Computed values

a-InGaZnO4 obtained at a quenching rate of 270 K ps⁻¹, Ga atom (neighbours O at 1.87, 1.90 and 1.91 Å; nearest metal Zn at 2.81 Å; 1.32 Å from the defect) with the most spin in its sphere at an O vacancy (charge +1; the missing O was bonded to 2 In and 1 Ga; nearest metals Ga at 1.3 Å, In at 2.3 Å, In at 3.0 Å, Zn at 3.1 Å and Zn at 3.6 Å) | HSE06 on r2SCAN geometries (remark: not checked against measurements; a learned potential made the glass; it may ionize in a larger cell; this method's Ga and In couplings were 30 to 70% too small in two measured radicals; the isotropic part lacks core polarization; this form is never the stable one in HSE06) | ⁶⁹Ga isotropic HFC constant: 3028 MHz | gallium-69 principal hyperfine value of least magnitude: 2957 MHz | principal value of A(⁶⁹Ga) with the second-largest magnitude: 2960 MHz | ⁶⁹Ga hyperfine principal value (largest in magnitude): 3167 MHz
amorphous Ga-Zn mixed oxide with a molar Ga-to-Zn ratio of 2:1, Ga atom (neighbours O at 1.84, 1.90 and 1.91 Å; nearest metal Ga at 2.82 Å; 1.92 Å from the defect) with the most spin in its sphere at an O vacancy holding one H (charge 0; as H on metal; the missing O was bonded to 3 Ga; nearest metals Ga at 1.7 Å, Ga at 1.9 Å, Ga at 2.2 Å, Zn at 3.1 Å and Ga at 3.1 Å) | LAK on r2SCAN geometries (remark: not checked against measurements; a learned potential made the glass; the isotropic part lacks core polarization; this form is never the stable one in HSE06) | ⁶⁹Ga isotropic HFC constant: 2590 MHz | gallium-69 principal hyperfine value of least magnitude: 2516 MHz | principal value of A(⁶⁹Ga) with the second-largest magnitude: 2517 MHz | ⁶⁹Ga hyperfine principal value (largest in magnitude): 2735 MHz
am-Ga2O3, Ga atom (neighbours O at 1.87, 1.89, 1.91, 1.95 and 1.96 Å; nearest metal Ga at 2.89 Å; 2.53 Å from the defect) at interstitial H (charge 0; as unbonded H; nearest metals Ga at 2.4 Å, Ga at 2.4 Å, Ga at 2.5 Å, Ga at 2.7 Å and Ga at 3.0 Å) | r2SCAN (remark: a learned potential made the glass; this method's Ga and In couplings were 30 to 70% too small in two measured radicals; the isotropic part lacks core polarization; this form is never the stable one in HSE06) | ⁶⁹Ga isotropic HFC constant: -35.3 MHz | gallium-69 principal hyperfine value of least magnitude: -34.7 MHz | principal value of A(⁶⁹Ga) with the second-largest magnitude: -35.1 MHz | ⁶⁹Ga hyperfine principal value (largest in magnitude): -36.2 MHz
amorphous Ga-Zn mixed oxide with a molar Ga-to-Zn ratio of 1:1, Ga atom (neighbours O at 1.84, 1.84, 1.85 and 1.91 Å; nearest metal Ga at 3.12 Å; 4.7 Å from the defect) at an O vacancy (charge +1; the missing O was bonded to 2 Ga and 1 Zn; nearest metals Ga at 1.6 Å, Zn at 2.6 Å, Ga at 2.7 Å, Ga at 3.1 Å and Zn at 3.2 Å) | HSE06 on r2SCAN geometries (remark: not checked against measurements; a learned potential made the glass; this method's Ga and In couplings were 30 to 70% too small in two measured radicals; the isotropic part lacks core polarization; this form is never the stable one in HSE06) | ⁶⁹Ga isotropic HFC constant: 26.9 MHz | gallium-69 principal hyperfine value of least magnitude: 25.3 MHz | principal value of A(⁶⁹Ga) with the second-largest magnitude: 26.0 MHz | ⁶⁹Ga hyperfine principal value (largest in magnitude): 29.5 MHz
a-In–Ga–Zn–O with cation ratio In:Ga:Zn = 1:3:2, Ga atom (neighbours O at 1.80, 1.90 and 1.92 Å; nearest metal In at 3.03 Å; 2.33 Å from the defect) with the most spin in its sphere at an O vacancy holding one H (charge 0; as H on metal; the missing O was bonded to 1 In and 3 Ga; nearest metals Ga at 1.7 Å, In at 2.2 Å, Ga at 2.3 Å, Ga at 2.4 Å and Ga at 3.0 Å) | HSE06 on r2SCAN geometries (remark: not checked against measurements; a learned potential made the glass; this method's Ga and In couplings were 30 to 70% too small in two measured radicals; the isotropic part lacks core polarization; this form is never the stable one in HSE06) | ⁶⁹Ga isotropic HFC constant: 1554 MHz | gallium-69 principal hyperfine value of least magnitude: 1488 MHz | principal value of A(⁶⁹Ga) with the second-largest magnitude: 1489 MHz | ⁶⁹Ga hyperfine principal value (largest in magnitude): 1684 MHz
amorphous Ga-Zn mixed oxide with a molar Ga-to-Zn ratio of 5:1, Ga atom (neighbours O at 1.80, 1.84, 1.85 and 1.88 Å; nearest metal Ga at 3.09 Å; 4.49 Å from the defect) at an O vacancy holding one H (charge 0; as H on metal; the missing O was bonded to 3 Ga; nearest metals Ga at 1.7 Å, Ga at 1.9 Å, Ga at 2.1 Å, Ga at 3.4 Å and Ga at 3.5 Å) | r2SCAN (remark: not checked against measurements; a learned potential made the glass; it may ionize in a larger cell; this method's Ga and In couplings were 30 to 70% too small in two measured radicals; the isotropic part lacks core polarization; this form is never the stable one in HSE06) | ⁶⁹Ga isotropic HFC constant: 225 MHz | gallium-69 principal hyperfine value of least magnitude: 219 MHz | principal value of A(⁶⁹Ga) with the second-largest magnitude: 220 MHz | ⁶⁹Ga hyperfine principal value (largest in magnitude): 235 MHz
amorphous In-Ga mixed oxide with a molar In-to-Ga ratio of 2:1, Ga atom (neighbours O at 1.83, 1.85 and 1.88 Å; H at 1.60 Å; nearest metal Ga at 3.10 Å; 1.6 Å from the defect) at an O vacancy holding one H (charge 0; as H on metal; the missing O was bonded to 2 In and 2 Ga; nearest metals Ga at 1.9 Å, Ga at 2.1 Å, In at 2.2 Å, In at 2.6 Å and Ga at 3.4 Å) | r2SCAN (remark: not checked against measurements; a learned potential made the glass; it may ionize in a larger cell; this method's Ga and In couplings were 30 to 70% too small in two measured radicals; the isotropic part lacks core polarization; this form is never the stable one in HSE06) | ⁶⁹Ga isotropic HFC constant: 356 MHz | gallium-69 principal hyperfine value of least magnitude: 340 MHz | principal value of A(⁶⁹Ga) with the second-largest magnitude: 341 MHz | ⁶⁹Ga hyperfine principal value (largest in magnitude): 387 MHz
amorphous In-Ga oxide (In:Ga = 1:1), Ga atom (neighbours O at 1.83, 1.85, 1.85 and 1.88 Å; nearest metal Ga at 3.08 Å; 5.22 Å from the defect) at an O vacancy (charge +1; the missing O was bonded to 3 In; nearest metals In at 2.0 Å, In at 2.1 Å, In at 2.5 Å, Ga at 3.4 Å and In at 3.4 Å) | LAK on r2SCAN geometries (remark: not checked against measurements; a learned potential made the glass; the isotropic part lacks core polarization; this form is never the stable one in HSE06) | ⁶⁹Ga isotropic HFC constant: 26.5 MHz | gallium-69 principal hyperfine value of least magnitude: 24.9 MHz | principal value of A(⁶⁹Ga) with the second-largest magnitude: 25.1 MHz | ⁶⁹Ga hyperfine principal value (largest in magnitude): 29.5 MHz